Calculated properties

compound & space group & method & result \\
\hline
Y$_4$Ru$_3$Pt & Pmmm & DFT-r2SCAN & nearest neighbours (Y–Ru) 2.90 Å; nearest neighbours (Y–Pt) 2.96 Å \\
Tl9YTe6 & I4/m & r²SCAN+rVV10 & nearest neighbours (Y–Te) 3.08 Å; nearest neighbours (Tl–Te) 3.19 Å \\
Tl$_3$U$_2$NpSe$_6$ & C2/m & r²SCAN+rVV10 & nearest neighbours (U–Se) 2.94 Å; nearest neighbours (Np–Se) 2.95 Å; nearest neighbours (Tl–Se) 3.30 Å \\
Nb$_{12}$RuIn$_3$ & Pmmm & DFT-r2SCAN & nearest neighbours (Nb–Nb) 2.45 Å; nearest neighbours (Nb–Ru) 2.85 Å; nearest neighbours (Nb–In) 2.92 Å \\
Y$_2$VPd$_9$ & P4/mmm & DFT-r2SCAN & nearest neighbours (Pd–Pd) 2.71 Å; nearest neighbours (V–Pd) 2.71 Å; nearest neighbours (Y–Pd) 2.85 Å \\
Tl$_2$CaCdF$_6$ & P4/mmm & DFT-r2SCAN & nearest neighbours (Cd–F) 2.19 Å; nearest neighbours (Ca–F) 2.21 Å; nearest neighbours (Tl–F) 3.09 Å \\
Hf$_8$FeCo$_2$ & C2/m & DFT-r2SCAN & nearest neighbours (Hf–Co) 2.42 Å; nearest neighbours (Hf–Fe) 2.61 Å \\
MoMnNi2 & I4/mmm & DFT-r2SCAN & nearest neighbours (Mo–Mn) 2.56 Å; nearest neighbours (Ni–Ni) 2.56 Å \\
C$_{16}$H$_{16}$Se$_4$ & P2$_1$/c & r²SCAN+rVV10 & nearest neighbours (C–H) 1.09 Å; nearest neighbours (C–C) 1.23 Å; nearest neighbours (C–Se) 1.81 Å \\
D022-TiGa$_3$ & I4/mmm & DFT-r2SCAN & nearest neighbours (Ga–Ga) 2.66 Å; nearest neighbours (Ti–Ga) 2.66 Å \\
Sr3Cu3Zn2 & Cmcm & DFT-r2SCAN & nearest neighbours (Cu–Cu) 2.46 Å; nearest neighbours (Cu–Zn) 2.54 Å; nearest neighbours (Sr–Cu) 3.13 Å \\
La$_2$SnTe & C2/c & r²SCAN+rVV10 & nearest neighbours (La–Sn) 3.23 Å; nearest neighbours (La–Te) 3.29 Å \\
Li3BiO4 & P42/mnm & DFT-r2SCAN & nearest neighbours (Bi–O) 2.03 Å; nearest neighbours (Li–O) 2.05 Å \\
CrSnMoO$_6$ & P4$_2$nm & r²SCAN+U & nearest neighbours (Mo–O) 1.94 Å; nearest neighbours (Cr–O) 1.98 Å; nearest neighbours (Sn–O) 2.04 Å \\
K$_2$PuOs$_3$O$_{12}$ & C2 & DFT-r2SCAN & nearest neighbours (Os–O) 1.87 Å; nearest neighbours (Pu–O) 2.13 Å; nearest neighbours (K–O) 2.83 Å \\
RaV$_2$F$_6$ & P$\bar{3}$1m & r²SCAN+U & nearest neighbours (V–F) 2.09 Å; nearest neighbours (Ra–F) 2.68 Å \\